Simulation summary

r²SCAN gives F at the Σ11 STGB (boundary plane (332), tilt axis [1-10]) in fcc Cu (0.83 solute atoms/nm²) (remark: this method missed its lab check) a minimum segregation energy over all sites, relative to the most stable bulk Cu site (negative if bound) of -0.84 eV.